Task: estimate the TASK result for an O vacancy with added NH near the interface of orthorhombic HfO2(100) on amorphous SiO2 (0.7 Å into the orthorhombic HfO2 from interface 1) (remark: one site in one model; the passivant doesn't stay bonded at the defect; includes a wider rearrangement of the stack; its depth differs with its charge; the same calculation in HSE06 missed its lab check).
Answer: transition level above valence band of orthorhombic HfO2 (+6/+4) 1.07 eV